Simulation summary

According to HSE06, Sr$_3$CuIrO$_6$(1 1 0) surface (#15) (outermost layer SrO, subsurface O, from the bulk band edges) has an IP of 4.11 eV.
According to HSE06, magnesium hafnate(0001) surface (#148) (outermost layer Mg, subsurface 3 O, from the bulk band edges) has an IP of 6.78 eV.
At the HSE06 level, zircon-type tantalum borate(1 0 1) surface (outermost layer BO, subsurface O, from the bulk band edges) shows an IP of 8.18 eV.
At the HSE06 level, ordered AgGaTe$_{1.5}$S$_{0.5}$(0 0 1) surface (#5) (outermost layer Ag, subsurface Te, from the bulk band edges) shows an IP of 5.41 eV.
According to r2SCAN+U, the (010) surface of Co3Cr4(PO4)6 (P-1) (ending in O (out of CrO3) over CrO2 (out of CrO3) and P, from the bulk band edges) has an IP of 6.92 eV.
According to r2SCAN+rVV10, ordered In$_{0.5}$Ga$_{0.5}$As(1 1 0) surface (#122) (outermost layer As, subsurface InGa, from the bulk band edges) has an IP of 5.11 eV.
At the r2SCAN+rVV10 level, CsCuUSe$_3$(1 0 0) surface (#63) (outermost layer CsCuUSe$_3$, subsurface CsCuUSe$_3$, from the bulk band edges) shows an IP of 4.08 eV.
At the r2SCAN level, aluminum thallium sulfate(01$\bar{1}$2) surface (#164) (outermost layer O, subsurface O, S, 2 O, O, TlAl, O and S, from the bulk band edges) shows an IP of 7.79 eV.